| Compound | Space group | Functional | Total magnetic moment per atom [Bohr magnetons per atom] |
|---|---|---|---|
| cubic CoMoSi | #216 | RPBE | 0.0 |